Calculated properties

Co grain-boundary diffusion in fcc Ir along the Σ5 (210)[001] symmetric tilt boundary by RPBE (remark: the same calculation in r2SCAN missed its lab check) => migration barrier of the pair of substitutional Co and a vacancy on Ir sites (along [001]) 1.46 eV, migration barrier of the pair of substitutional Co and a vacancy on Ir sites (along [1-20]) 1.68 eV, migration barrier of the Co interstitial or interstitialcy (along [001]) 1.65 eV, migration barrier of the Co interstitial or interstitialcy (along [1-20]) 2.18 eV
tetragonal rutile SnO2, substitutional gallium impurity at the tin site, net spin moment: 2 μB for charge +1, 1 μB for charge 0, metastable defect configuration for charge 0 by DD-r²SCAN + one-dimensional multiphonon theory with HSE06 coupling (remark: from an extrapolated curve; other routes probably dominate; such values missed their lab check badly, and real capture can be far faster) => direct multiphonon capture cross-section at 300 K (electron capture at charge +1) 1.6e-23 cm²
polar orthorhombic (Pca21) ZrO2 with Sr on 3.12% of the cation sites and W on 3.12% of the cation sites, all stresses relaxed to zero, one SQS model Zr30SrWO64, homogeneous (not domain-wall) switching with polar and spacer layers swapped by HSE06 on r²SCAN+rVV10 geometries => theoretical band gap (at the transition state) 4.21 eV
SiCl adsorbed on Si-terminated Mo3Si(110) precovered with 14.8 Si per nm², 1.35 nm² cell by rev-vdW-DF2 (remark: the layer has a lower arrangement that the search missed) => net Bader charge on the adsorbate -0.13 e, work function change on adsorption 0.06 eV, highest harmonic wavenumber of the adsorbate 508 cm-1
wurtzite GaN (P63mc), F on N's site next to Zn on Ga's site, charge 0, spin 1/2, about C1 symmetry, nucleus: Ga with 4 N at 1.94 to 1.95 Å, 3.15 Å from the atom with the most spin by hybrid DFT (HSE06) (remark: this charge is never the stable one) => quadrupole coupling eQVzz/h of ⁶⁹Ga 2.41 MHz, field-gradient asymmetry η 0.49, net spin on the atom (in its Voronoi cell) 0.009 electrons, net s spin on the atom (in its PAW sphere) 0.004 electrons, net p spin on the atom (in its PAW sphere) 0.004 electrons, net d spin on the atom (in its PAW sphere) 0.002 electrons
the reaction MoOCl4* + SiCl3* → MoOCl3* + SiCl4* on Mo/Si-terminated tetragonal MoSi2(110) by rev-vdW-DF2 => Mo-Cl distance in the transition state (breaking bond) 3.82 Å, Cl-Si distance in the transition state (forming bond) 3.31 Å, magnitude of the transition state's imaginary frequency (rigid slab) 47 cm-1, net Bader charge on the adsorbate in the transition state -1.91 e, zero-point correction to the forward barrier 0.01 eV
decomposition of surface-bound CH3CH2OH to surface-bound CH3CH2O and H on Rh(111) with 3.0 coadsorbed PF3 per nm², in-plane cell area 1.01 nm² by harmonic transition-state theory on RPBE//rev-vdW-DF2 (remark: the reactant is unbound in this method, so this means little) => log10 of the forward rate constant in s⁻¹ (200 °C) 5.5, log10 of the forward rate constant in s⁻¹ (300 °C) 6.8, log10 of the forward rate constant in s⁻¹ (400 °C) 7.8
amorphous oxide of In and Ga in the atomic ratio 1:2, O atom (bonded to 1 In and 2 Ga at 1.81 to 2.28 Å) (the lower in coupling of 2 such), pristine structure from quench run 8 by r²SCAN with semicore states (remark: such values missed their lab check; a learned potential made the glass) => quadrupole coupling C_Q of ¹⁷O 4.71 MHz
anatase (TiO2), substitutional vanadium impurity at the titanium site, charge 0, spin 1/2, about Cs symmetry, nucleus: O with 1 V at 1.87 Å and 2 Ti at 1.97 to 1.98 Å, 1.87 Å from the atom with the most spin by DD-PBE0 on HSE06 geometries => isotropic ¹⁷O hyperfine coupling a 3.36 MHz, axial ¹⁷O hyperfine coupling b (A∥ = a + 2b) -3.84 MHz, quadrupole coupling eQVzz/h of ¹⁷O 0.79 MHz, net spin on the atom (in its Voronoi cell) -0.004 electrons
H-terminated Si(111) (one H per top-layer Si atom), O atom (in ClOS; bonded to S, and to Si of the surface) of reacted SOCl2 (split into ClOS (on Si) and Cl (on Si)), adsorbed at a surface density of 0.87 × 10¹⁴ per cm² by PBEsol ΔSCF on r²SCAN+rVV10 geometries (remark: not checked against measurements; other products may be lower) => core-level O 1s binding-energy shift (relative to O bonded to S in gaseous SOCl2) -2.42 eV
monoclinic-phase Hf0.5Zr0.5O2 (P21/c) with 6.25% of anion sites occupied by Se, fully relaxed, single Hf16Zr16O60Se4 SQS by DFT-PBEsol (remark: not checked against measurements) => mean optical permittivity 5.96
wurtzite AlN with Mg and Hf substituting for 25% and 25% of all cations, respectively, and successively filling neighboring (0001) planes, single-domain configuration, supercell of Al24Mg12Hf12N48, σ_ij = 0 for all components by DFT (LDA) (remark: not checked against measurements) => elastic constant C11 274 GPa, elastic constant C12 116 GPa, elastic constant C13 124 GPa, elastic constant C33 232 GPa, elastic constant C44 64 GPa
amorphous 1:2:1 indium-gallium-zinc oxide, O atom (bonded to 1 In and 2 Ga; 2.72 Å from the defect) at an O vacancy holding one H (charge +1; as H on metal; the missing O was bonded to 2 In, 1 Ga and 1 Zn; nearest metals Zn at 2.0 Å, In at 2.2 Å, In at 2.3 Å, Ga at 2.5 Å and In at 3.3 Å) by DFT (r2SCAN) (remark: such values missed their lab check; a learned potential made the glass) => quadrupole coupling C_Q of ¹⁷O 5.76 MHz, field-gradient asymmetry η 0.50
monoclinic Ga2O3, pair made of a gallium vacancy and a substitutional magnesium impurity at the gallium site, Ga sites with 4 O ligands, mean bond length 1.84 Å, and 4 O ligands, mean bond length 1.84 Å, net spin moment 1 μB when the charge is +1 and 2 μB when it is 0, metastable geometry at charge 0 by DFT (r2SCAN) (remark: the same atoms are lower as another defect; one charge is never the lowest (negative U); the pair isn't bound at some charges; from an extrapolated curve; such values missed their lab check) => relaxation energy (charge +1, from the geometry of charge 0) 3.60 eV, Huang Rhys factor (charge +1, from the geometry of charge 0) 45, relaxation energy (charge 0, from the geometry of charge +1) 3.61 eV, Huang Rhys factor (charge 0, from the geometry of charge +1) 110
regular Si-Si bond with added 2 F near the interface of SiO2 on Si0.5Ge0.5(001) strained to Si, at a depth of 1.6 Å in the Si0.5Ge0.5 from interface 1 by hybrid DFT (HSE06) (remark: one site in one model; its depth differs with its charge) => net spin moment (charge state 0) 0.00 μB
Sr-doped polar orthorhombic Hf0.5Zr0.5O2 (Pca2₁) with Sr on 3.12% of cation sites and charge-compensating vacancies on 1.56% of O sites, (001) film under -2% biaxial strain, one quasirandom Zr16Hf15SrO63 supercell, lowest of the unconstrained polarization-reversal paths found, 32 f.u. reversed by HSE06 on r²SCAN+rVV10 geometries => theoretical band gap (at the transition state) 5.34 eV
fluorinated monoclinic HfO2(-111) surface (18.3 F/nm²), surface Hf atom (bonded to 5 F and 2 O, and to Cl of the adsorbate; 1.1 Å below the adsorbate-free surface's top heavy atom) beside intact adsorbed AlCl3, adsorbed at a surface density of 0.76 × 10¹⁴ per cm² by r²SCAN+rVV10 (remark: the surface is metastable, as it has a lower form; a bond of the surface opens) => shortest bond length Hf-F 2.02 Å, longest bond length Hf-F 2.25 Å, bond length Hf-O 2.27 Å, bond length Hf-Cl (to the adsorbate) 2.59 Å
ZrHfO4 (Pc, no. 7), pair made of an oxygen vacancy and a substitutional lanthanum impurity at the zirconium site, ferroelectric orthorhombic phase with alternating (001) planes of Hf and Zr, q = 0, S = 1/2, at the O site neighboring 1 Hf and 2 Zr at 2.11 Å on average, near-C1 symmetry by r²SCAN on HSE06 geometries => net spin on all the Hf atoms 0.28 electrons, net spin on all the La atoms 0.20 electrons, net spin on all the O atoms 0.32 electrons, net spin on all the Zr atoms 0.20 electrons
Al(CH2CHCH2)(N(CH3)2)* on Al-terminated NiAl(100) by rev-vdW-DF2 => shortest bond from adsorbate Al to surface Al 2.68 Å, shortest bond from adsorbate Al to surface Ni 2.94 Å, shortest bond from adsorbate C to surface Al 2.03 Å, shortest bond from adsorbate N to surface Al 2.00 Å, Al-C bond length within the adsorbate 1.98 Å, longest C-C bond length within the adsorbate 1.55 Å
amorphous oxide of Ga and Zn in the atomic ratio 2:1, Ga atom (neighbours O at 1.83, 1.85, 1.87 and 1.88 Å; nearest metal Ga at 2.87 Å; 3.97 Å from the defect) at interstitial H (charge +1; as a hydroxyl; nearest metals Ga at 2.3 Å, Ga at 2.4 Å, Ga at 2.6 Å, Zn at 2.6 Å and Zn at 3.0 Å) by DFT (r2SCAN) (remark: not checked against measurements; a learned potential made the glass; without the cell's charged background, about 0.2 eV higher per unit of positive charge; with the core hole its sign may differ) => initial-state Ga 1s binding-energy shift (relative to its element's mean in the defect-free film) 0.08 eV, initial-state Ga 1s binding-energy shift (relative to the same atom without the defect) 0.37 eV
hydroxylated α-Al2O3(0001) surface with 15.3 bridging OH groups per nm², band of the antisymmetric deformation of CH3 bonded to Si (6 modes per cell) at the reacting site before the step O-SiMe3* + AlMe3 → O-AlMe2* + SiMe4 (earlier: SiMe3(NMe2) binds at O-H and loses NMe2 as HNMe2), in-plane cell area of 1.4 nm² by r²SCAN+rVV10 (remark: not checked against measurements) => infrared intensity (per cell, field normal to the surface) 9.6 km/mol
bare Pd(111), ordered monolayer of the amine C6H7N (R-NH2 → RNH2*, R = phenyl) by BEEF-vdW on rev-vdW-DF2 geometries (remark: this kind of calculation missed its lab check; r2SCAN+rVV10's magnetism here may be an artefact; at one density or more, not every molecule is bonded to the surface; at one density or more, without spin, though the layer may be magnetic) => packing density with the lowest energy per molecule (out of 3.81, 4.36 and 5.09) 4.36 molecules/nm²
antipolar orthorhombic (Pbca) ZrO2, clamped to the polar phase's (101) plane at +1% biaxial strain, in its own lowest orientation by r²SCAN+rVV10 => effective coordination number of Zr 6.8, mean bond length of Zr 2.158 Å, effective coordination number of O 3.4, mean bond length of O 2.156 Å
reaction 2 NiCp(NO)(g) + 3 Al(CH3)3(g) → Ni2Al3(s) + 2 CpH(g) + HCN(g) + 2 CO(g) + 1/2 N2(g) + 6 CH4(g) by r²SCAN+rVV10//rev-vdW-DF2 (remark: this method missed its lab check, putting depositions too far uphill) => electronic reaction energy -6.22 eV, reaction free energy with each gas at 1 bar (200 °C) -9.70 eV, reaction free energy with each gas at 1 bar (300 °C) -10.38 eV, reaction free energy with each gas at 1 bar (400 °C) -11.05 eV